| Crystal | Functional | Remark | Log10 of the forward rate constant in s⁻¹ (200 °C) | Log10 of the forward rate constant in s⁻¹ (300 °C) | Log10 of the forward rate constant in s⁻¹ (400 °C) | Log10 of the backward rate constant in s⁻¹ (300 °C, per site at unit coverages) |
|---|---|---|---|---|---|---|
| CH2C(O)CHC(C)O(ads) → CH2C(CH)O(ads) + CCO(ads) on Ru(10-11) | harmonic transition-state theory on optB88-vdW//rev-vdW-DF2 | the same calculation in rev-vdW-DF2 missed its lab check on barriers | 3.5 | 5.4 | 6.8 | 3.0 |